BaSrZnS3 (space group Pnma) was studied in r²SCAN+rVV10, where its EFG Vzz (Ba) equals 3.11 ×10²¹ V/m², its EFG asymmetry (Ba) equals 0.84, its absolute value of eQV_zz/h at the barium nucleus equals 17.7 MHz, its frequency of the uppermost Ba NQR line equals 9.84 MHz, its EFG Vzz (Sr) equals 3.72 ×10²¹ V/m² and its EFG asymmetry (Sr) equals 0.73. BaPd₁₂B₆ (space group R3̄m, rhombohedral) was studied in DFT (r2SCAN), where its EFG Vzz (Ba) equals -1.09 ×10²¹ V/m², its EFG asymmetry (Ba) equals 0.00, its absolute value of eQV_zz/h at the barium nucleus equals 6.19 MHz, its frequency of the uppermost Ba NQR line equals 3.10 MHz, its EFG Vzz (B) equals 0.84 ×10²¹ V/m² and its EFG asymmetry (B) equals 0.20.